DFT results

| Formula | System | Method | Remark | Electric quadrupole coupling constant C_Q of the O-17 nucleus [MHz] | EFG asymmetry parameter η |
|---|---|---|---|---|---|
| amorphous InGaZnO4 (cooled at 270 K/ps) | O atom (of a hydroxyl; neighbours Zn at 1.98 Å (which has 4 O), Zn at 1.99 Å (5 O), In at 2.13 Å (5 O); H at 1.030 Å; 1.03 Å from the defect) at interstitial H (charge +1; as a hydroxyl; nearest metals Zn at 2.4 Å, Zn at 2.5 Å, Zn at 2.6 Å, Ga at 2.6 Å and In at 2.6 Å) | HSE06 on r2SCAN geometries | such values missed their lab check; a learned potential made the glass | -2.80 | 0.12 |